First-principles data

Experimentally, Nb2AlC (P63/mmc) has a = 3.1, c = 13.8 Å (MAX phase). Calculations on Nb2AlC MAX phase with r2SCAN yield a unit cell dimension a of 3.105 Å and a lattice constant c of 13.949 Å.